A neutral V vacancy (12-fold site) in V5Cr (P63/mmc) (36-atom cell) was studied in r2SCAN, where its electronic DOS in a window of about ±0.4 eV centered on the Fermi energy equals 0.794 states/eV per atom.

Cadmium at the zinc position (site 1 of 3) in InZn4Pt3Sr2 (C222, No. 21) (1 in 12) was studied in LDA, where its electronic DOS in a window of about ±0.4 eV centered on the Fermi energy equals 0.392 states/eV per atom.

Within r2SCAN, Mo2V3 (R-3m, No. 166) is found to have an electronic DOS in a window of about ±0.4 eV centered on the Fermi energy of 0.918 states/eV per atom.

RuRh7 (Fm-3m) was studied in r2SCAN, where its electronic DOS in a window of about ±0.4 eV centered on the Fermi energy equals 1.268 states/eV per atom.

PdPt3Ca2Ge4 (C222, No. 21) was studied in EV93, where its electronic DOS in a window of about ±0.4 eV centered on the Fermi energy equals 0.465 states/eV per atom.

Hf substituting for Sc in Sc2Pt3Al (R-3m) (25% Hf) was studied in HSE06, where its electronic DOS in a window of about ±0.4 eV centered on the Fermi energy equals 0.385 states/eV per atom.

Zn substituting for Cu (7-fold site) in YCu3P2 (P-3m1) (16.7% Zn) was studied in HSE06, where its electronic DOS in a window of about ±0.4 eV centered on the Fermi energy equals 0.192 states/eV per atom.

Within BEEF-vdW, platinum at the nickel position (site 3 of 4) in Ni7Pd (P4/mmm, No. 123) (14.3% Pt) is found to have an electronic DOS in a window of about ±0.4 eV centered on the Fermi energy of 1.457 states/eV per atom, a spin polarisation near the Fermi level of -60.87 %, a net spin magnetization integrated over the cell of 4.425 μ_B and a largest atomic spin magnetic moment of 0.722 μ_B.

Within r2SCAN, Au substituting for Ni in NiAl2O4 (I41/amd) (1 in 4) is found to have an electronic DOS in a window of about ±0.4 eV centered on the Fermi energy of 0.335 states/eV per atom, a spin polarisation near the Fermi level of -85.53 %, a net spin magnetization integrated over the cell of 7 μ_B and a largest atomic spin magnetic moment of 1.782 μ_B.

Mercury at the zinc position (site 2 of 2) in Zn2PdBa (R3m, No. 160) (1 in 16) was studied in MVS, where its electronic DOS in a window of about ±0.4 eV centered on the Fermi energy equals 0.539 states/eV per atom.

Within r2SCAN+SOC, Sn2Mg6Ba (P4/mmm, No. 123) is found to have an electronic DOS in a window of about ±0.4 eV centered on the Fermi energy of 0.297 states/eV per atom.

Zr2Te5S (Pm) was studied in LDA, where its electronic DOS in a window of about ±0.4 eV centered on the Fermi energy equals 0.336 states/eV per atom and its formation energy referenced to the P21/m phases of ZrS3 and ZrTe3 equals 28.49 meV atom⁻¹.